| formula | space group | case | theory | remark | magnetic moment per atom [μB per atom] | experimental value |
|---|---|---|---|---|---|---|
| orthorhombic HfMoTi$_2$O$_8$ | Cmm2 | - | GGA-PBE | - | 0.2 | - |
| monoclinic NaLiMn$_2$Te$_4$ | Pm | - | GGA-PBEsol | - | 1.0 | - |
| trigonal LiPtFeF$_6$ | P$\bar{3}$1c | - | PBE+U | - | 0.3 | - |
| Na2V3SeO8 | R-3m | - | PBE+U | - | 0.4 | - |
| Ga2V2O7 | Fd-3m | - | r2SCAN meta-GGA | - | 0.0 | - |
| orthorhombic CoAl$_2$F$_9$ | Cmcm | - | PBE+U | - | 0.0 | - |
| orthorhombic Cs$_3$Ti$_2$CrF$_{12}$ | Amm2 | - | GGA-PBEsol | - | 0.3 | - |
| orthorhombic NiCo$_2$B | Pnma | +2.25% biaxial strain in the (001) plane, other dimensions held | optB88-vdW | - | 0.6 | - |
| tetragonal BiMnO$_2$S | P4mm | on the lattice of BiCoO2S | GGA-PBE | - | 0.8 | - |
| CdCoBr$_4$ | - | two-dimensional crystal | HSE06 hybrid DFT | - | 0.5 | - |
| hcp Ni | - | - | r2SCAN meta-GGA | doubtful | 0.7 | Ni (Fm-3m): saturation moment per atom 0.6 μB (bulk value) |
| HfV3O8 | P2/m | - | PBEsol+U | - | 0.2 | - |
| cubic NiCu | Pm$\bar{3}$m | on the lattice of NiAl | GGA-PBE | - | 0.1 | - |
| orthorhombic Fe$_2$CoPd | Amm2 | on the lattice of Fe2CoNi | GGA-PBE | - | 1.8 | - |
| orthorhombic Mn$_3$Fe$_9$Co$_4$ | Pmmm | +1.5% uniaxial strain along [001], other dimensions held | GGA-PBE | - | 2.1 | - |
| monoclinic Na$_4$RuIrO$_6$ | C2 | - | r²SCAN+rVV10 | - | 0.2 | - |
| tetragonal KMnSb | P4/nmm | - | GGA-PBEsol | - | 0.0 | - |
| YScFe4 | F-43m | -1.5% biaxial strain in the (001) plane | PBE+rVV10L | - | 0.9 | - |
| HfFe6Ge6 | P6/mmm | - | GGA-PBEsol | - | 0.8 | - |
| bcc Fe | - | - | r2SCAN meta-GGA | - | 2.6 | saturation moment per atom 2.22 μB (from saturation magnetisation) |
| In2CrF4 | I4/mmm | - | HSE06 hybrid DFT | - | 0.5 | - |
| CdCl2-type NiCl$_2$ | - | -1.5% biaxial strain in the (0001) plane | LDA+U | - | 0.7 | - |
| Ni2In-type Mn$_2$Sn | - | - | RPBE | - | 2.0 | saturation moment per atom 0.9 μB |
| cubic Pt$_2$MnGa | Fm$\bar{3}$m | - | GGA-PBEsol | - | 1.0 | - |
| orthorhombic Co$_2$PtAl | Pmmm | - | r²SCAN+rVV10 | - | 0.8 | - |
| monoclinic Mg$_2$Ta$_2$VO$_8$ | C2/c | - | r2SCAN meta-GGA | - | 0.0 | - |
| orthorhombic Co$_3$Ag$_3$In$_2$Bi$_2$ | Pmm2 | - | r2SCAN meta-GGA | - | 0.3 | - |
| orthorhombic TiSiCSn | Pmm2 | - | GGA-PBEsol | - | 0.3 | - |
| Heusler Ni2MnSn | Fm-3m | - | GGA-PBE | - | 1.0 | saturation moment per atom 0.995 μB (L2_1 Heusler) |
| tetragonal Mn$_2$PtNi$_5$ | P4/mmm | - | DFT-LDA | - | 1.1 | - |
| cubic Sr$_2$TiMnO$_6$ | Fm$\bar{3}$m | - | PBE+U | not the ground state | 0.3 | - |
| orthorhombic Mn$_2$Fe$_2$N | Pmma | - | GGA-PBEsol | doubtful | 0.7 | - |